crystal, symmetry, functional, net magnetic moment [μB/atom]
orthorhombic CuNi4La, Cmmm, r2SCAN, 0.10
tetragonal ZnNi7Ca2As3, I-4m2, r2SCAN, 0.04